First-principles data

Formula & Symmetry & Case & Theory & Remark & Result \\
\hline
Sb$_2$SeTe$_2$ & Pnma, No. 62 & neutral Sb on the Se site (SbSe), supercell of 40 atoms & HSE06 & - & largest spin moment on one atom 0.382 μB \\
NaRuBi$_2$O$_6$ & P2$_1$/c, No. 14 & (001)-oriented surface, thickness t = 8.0 Å & r2SCAN & not the ground state & largest spin moment on one atom 1.579 μB \\
CsFeI$_2$Br & C2/m, No. 12 & - & PBEsol+SOC & - & largest spin moment on one atom 3.258 μB; largest orbital moment on one atom, in size 0.134 μB \\
Cs$_2$IrPdO$_6$ & P$\bar{3}$m1, No. 164 & - & r²SCAN+D3(BJ) & not the ground state & largest spin moment on one atom 1.240 μB \\